DFT results

[LAK on r²SCAN geometries] amorphous In-Ga-Zn oxide (In:Ga:Zn = 1:2:1), O atom (bonded to 1 In and 2 Ga at 1.84 to 2.27 Å), defect-free, quenched sample 5 (remark: such values missed their lab check; a learned potential made the glass): C_Q(¹⁷O) = -3.50 MHz
[r²SCAN+rVV10] (Mg, W) co-doped layered hexagonal GaN with 6.25% Mg and 2.08% W on the cation sites, layers held flat, σ = 0, single SQS configuration, Ga44Mg3WN48: effective coordination number (ECN) of N = 3.6, mean bond length around N = 1.950 angstrom
[r²SCAN] cubic yttria, zinc on the yttrium site adjacent to an yttrium monovacancy, in the energetically most favorable arrangement on its migration route (remark: the pair may not be bound; a rival form or path lies close; not checked against measurements): lowest of the three principal elastic dipole components, charge -4, Fermi level pinned to the VBM (positive = lattice dilation) = 6.5 eV, intermediate principal value of the elastic dipole tensor (positive = expansive) for charge state -4, Fermi level at the VBM = 10.4 eV, P1 in the -4 charge state for EF = Ev (elastic dipole principal values ordered P1 ≥ P2 ≥ P3, positive for dilatation of the crystal) = 18.2 eV
[DD-r²SCAN] HfO2 [Pca21], C on O's site, on the O site with 4 Hf neighbours at a mean 2.18 Å, net spin 1 μB at charge +5 and 0 μB at charge +4 (remark: it has rearranged away from the named sites; one charge is never the lowest (negative U); an unsure charge correction; a lower structure may be missing): charge-state transition level (4+/5+) referenced to the VBM = 2.01 eV, charge-state transition level (4+/5+) under the CBM = 4.87 eV
[r²SCAN+rVV10] zero-bias (short-circuit) FE-HfO2(001) (Pca2_1) capacitor with two NiO2-terminated LaNiO3(001) contacts, film of 8 cation planes, cubic perovskite LaNiO3 strained to match the film, sharp interfaces with a single domain, polarization referenced to cubic fluorite (remark: not checked against measurements; the electrode is strained by up to 6.6%; an electrode reconstructed; sensitive to spin; a band edge is near the Fermi level in r2SCAN+rVV10, so carriers may spill into the film): out-of-plane internal field E_int in the film (positive if parallel to the polarization) = -1.0 MV/cm
[PBEsol on HSE06 geometries] hexagonal germania, aluminum on the germanium site, charge +1, spin 1, about C2 symmetry, nucleus: Ge with 4 O at 1.72 to 1.75 Å, 3.76 Å from the atom with the most spin, mean of 2 alike (remark: the isotropic part lacks core polarization): ⁷³Ge isotropic HF parameter a = 2.25 MHz, b(⁷³Ge) (hyperfine tensor with A∥ = a + 2b) = -0.09 MHz
[LAK on r²SCAN geometries] amorphous In2O3, O atom (bonded to 4 In; 2.58 Å from the defect) at interstitial H (charge -1; as a hydroxyl; nearest metals In at 2.5 Å, In at 2.7 Å, In at 2.9 Å, In at 2.9 Å and In at 3.1 Å) (remark: such values missed their lab check; a learned potential made the glass; the structure isn't a minimum in HSE06; it may ionize in a larger cell; metals trap two of the electrons, and in HSE06 such forms are almost never as stable as charge +1): C_Q(¹⁷O) = 3.78 MHz
[harmonic transition-state theory on optB88-vdW//rev-vdW-DF2] surface reaction SiH2I2* → SiHI2* + H* on silicon-terminated Mo3Si(110) precovered with 3.7 N(CH3)2/nm², surface cell area 1.35 nm² (remark: the same calculation in rev-vdW-DF2 missed its lab check on clean surfaces' barriers; the layer rearranges into a higher form than its reference, and a lower one may exist; the search may have missed a lower arrangement of the layer): log10 k_fwd (s⁻¹) at 200 °C = 10.1, log10 k_fwd (s⁻¹) at 300 °C = 10.7, log10 k_fwd (s⁻¹) at 400 °C = 11.0, common logarithm of the rate constant of the back reaction in s⁻¹ per site, at 300 °C and unit coverages = 10.2
[LAK on r²SCAN geometries] orthorhombic MgZnO2 (Pmc2₁) doped with Sb at 3.12% of the Zn sites, i.e. 6.6×10²⁰ Sb per cm³, ordered alloy host, neutral dopants in a periodic supercell, lattice fixed at undoped r2SCAN values, Cs site, without spin-orbit coupling (remark: the same calculation in HSE06 missed its lab check; another form is close in energy, and other methods may prefer it): Fermi level position above the VBM = 3.672 eV, upward shift of the absorption onset energy = 0.823 eV, electron optical effective mass = 0.492 m₀, intraband plasma frequency = 1.36 eV
[PBEsol at r²SCAN's lattice] cubic indium(III) phosphide [No. 216], silicon on the indium site adjacent to the hydrogen interstitial, charge 0, C3v symmetry, local vibrational mode: the 3rd highest of 7, 2-fold degenerate: ω_harm (64-site cell, 1 k-point) = 417 cm^-1
[transition-state theory on RPBE//r²SCAN+rVV10] a-SiO2 with a surface fluorine concentration of 4.1 at./nm², etch step (*O)SiF3 + HF(g) → *OH + SiF4(g) (HF breaking the last Si-O back bond; once the site has reacted with 2 HF), Si center with bond distances of 1.56, 1.57 and 1.57 Å to F and 1.60 Å to O before reaction, 1.60 Å bond cleaved, 1.45 nm² simulation cell (remark: r2SCAN+rVV10 missed its lab check on barriers; one patch of a glass that a learned potential made; one site of one small amorphous model; the surface is metastable, as it has a lower form): base-10 logarithm of the reaction rate in s⁻¹ per unoccupied site, starting from the gaseous reactant at 1 Torr and 25 °C = -19.8, base-10 logarithm of the reaction rate in s⁻¹ per unoccupied site, starting from the gaseous reactant at 1 Torr and 250 °C = -10.5, base-10 logarithm of the reaction rate in s⁻¹ per unoccupied site, starting from the gaseous reactant at 1 Torr and 600 °C = -5.4, common logarithm of the rate coefficient in s⁻¹ for crossing the barrier from the adsorbed state at 25 °C = -13.0
[harmonic transition-state theory on RPBE//rev-vdW-DF2] elementary step CH3OH* + * → CH3* + OH* on Al-terminated Ni2Al3(10-11): log10 k_fwd (s⁻¹) at 200 °C = 5.3, log10 k_fwd (s⁻¹) at 300 °C = 6.8, log10 k_fwd (s⁻¹) at 400 °C = 7.9, common logarithm of the rate constant of the back reaction in s⁻¹ per site, at 300 °C and unit coverages = -13.7, log10 of the reaction probability per incident gas molecule at 300 °C = -5.7
[r²SCAN] amorphous In-Ga-Zn-O (In:Ga:Zn = 2:1:2), O atom (bonded to 1 Ga and 2 Zn; 2.98 Å from the defect) at interstitial H (charge -1; as H on metal; nearest metals Ga at 1.7 Å, In at 1.8 Å, Zn at 3.0 Å, In at 3.0 Å and Zn at 3.1 Å) (remark: not checked against measurements; a learned potential made the glass; usually not the lowest form at this charge; includes a lasting rearrangement of the glass; without the cell's charged background, about 0.2 eV higher per unit of positive charge; with the core hole its sign may differ): initial-state O 1s core-level binding energy shift relative to the O average in the defect-free film = -0.01 eV, initial-state O 1s core-level binding energy shift relative to the same atom in the defect-free structure = -0.17 eV
[DD-r²SCAN] α-Al2O3 [R-3c], Mg on Al's site next to a vacancy of Al, in its lowest form at each charge (remark: the pair may not be bound; the supercell may bias an open shell's anisotropy; not checked against measurements): dΔE_f/dε for (001) in-plane biaxial strain (positive in tension), q = -3, εF = 0 at the VBM = -466 meV/%, dE_f/dε for uniaxial stress ∥ [100] (ε > 0 in tension, q = -3, EF = E_VBM, min. over orientations) = -177 meV/%, maximum strain derivative of the defect formation energy over orientations, uniaxial tension along [100], charge state -3, Fermi level at the VBM = -146 meV/%
[r²SCAN-D4//ωB97X-D3(BJ)] gaseous PtMe3(NH2), name: amidotrimethylplatinum (remark: not checked against measurements; lacks the spin-orbit correction): negative-ion vertical detachment energy = 2.94 eV
[r²SCAN] AlTi2N [No. 194], bound O–vacancy pair, with the vacancy on the N site,, nearest neighbors of O: 6 Ti (remark: not checked against measurements): ZPE-uncorrected E_bind(O_i–vacancy) with attraction taken as positive = 2.46 eV, vacancy trapping energy of interstitial oxygen with zero-point correction (positive when trapping is favorable) = 2.46 eV
[HSE06 ΔSCF] nitrided SiO2/4H-SiC (polar faces), C atom (bonded to 3 Si at 1.79 to 1.83 Å; 0.0 Å from the defect's centre; 0.9 Å into the 4H-SiC from the interface at the C face (000-1) of 4H-SiC) at a C dangling bond (backed by three Si) (charge -1; 0.9 Å into the 4H-SiC from the interface at the C face (000-1) of 4H-SiC) in a stack (remark: atoms' shifts narrowly missed their lab check; one small model of the interface): ΔBE(C 1s) vs. the interior average of defect-free 4H-SiC = -1.78 eV
[rev-vdW-DF2] clean Au(111), ordered monolayer of the carboxylic acid C12H24O2 (R-COOH → RCOO* + ½ H2, R = undecyl), coverage 4.58 molecules nm⁻², 1 per surface cell (remark: this kind of calculation missed its lab check; such tilts were far too large; without the herringbone reconstruction): inclination of the molecular tails to the surface normal = 37 degrees
[HSE06 on r²SCAN geometries] amorphous In-Ga-Zn-O (In:Ga:Zn = 3:2:1), Ga atom (bonded to 4 O; 2.48 Å from the defect) at interstitial H (charge -1; as a hydroxyl; nearest metals Ga at 2.5 Å, Ga at 2.6 Å, Ga at 2.6 Å, In at 2.8 Å and In at 2.8 Å) (remark: such values missed their lab check; a learned potential made the glass; it may ionize in a larger cell; metals trap two of the electrons, and in HSE06 such forms are almost never as stable as charge +1; includes a lasting rearrangement of the glass; the sign means little, as η is near 1): ⁷¹Ga quadrupolar coupling constant C_Q = -8.1 MHz
[HSE06] HfZrO4 [Cmmm], Ag on Hf's site: E_ZPL (electron capture, initial charge -2) = 2.80 eV, reorganization energy for electron capture by the q = -2 defect = 1.09 eV, avg. phonon energy (e⁻ capture at q = -2) = 70 meV, lower bound on the Huang–Rhys factor S for electron capture in charge state -2 = 15.4, classical energy barrier to non-radiative electron capture by the defect in charge state -2 = 0.68 eV, PL peak position for radiative electron capture by the -2 charge state = 1.72 eV
[RPBE] N diffusion along the coincidence interface of Ru(0001) with N-terminated TiN(111), matched at 16:13 surface cells, rotated by 13.9°, TiN strained by 0.3% and 0.3% (remark: the same calculation in r2SCAN missed its lab check; an idealized interface; some host atoms leave their sites in the lowest form): E_seg relative to the most stable bulk Ru site (negative = bound) = -0.82 eV
[r²SCAN] Si vacancy near the heterointerface of Si0.5Ge0.5 coherently grown on Si(001), 4.8 Å on the Si side of interface 1, site bonded to 4 Si atoms (remark: one site in one model; a nearby site is lower; a lower state of another sort isn't counted; the same calculation in HSE06 missed its lab check): effective correlation energy U (negative for negative-U behavior), charge state +1 = 0.09 eV
[r²SCAN-D4//ωB97X-D3(BJ)] gas-phase proton-transfer reaction PtCl2(CO)2 + CH3CH2OH → Pt(CH3CH2O)Cl(CO)2 + HCl (remark: the same calculation in ωB97M-V missed its lab check on transition metals' reaction enthalpies): ΔH_rxn at 298 K = 64.6 kJ/mol
[r²SCAN+rVV10] β-Si3N4(0001) with NH2 and NH coverages of 6.0 and 6.0 nm⁻², etch step (*N)2(*NH)Hf(NH2) + HF(g) → (*N)2(*NH)HfF + NH3(g) (HF replacing NH2; Hf in place of the reacting Si atom; the site also has a dative bond to *NH), 1.50 nm² surface cell (remark: the saddle covers only a later part of the step; the saddle may be that of another motion): Hf-F distance at the transition state (a bond that the reaction forms) = 1.98 Å, N-H distance at the transition state (a bond that the reaction forms) = 1.02 Å, fluorine–hydrogen separation in the transition state for the bond that breaks = 1.90 angstrom, hafnium–nitrogen separation in the transition state for the bond that breaks = 3.57 angstrom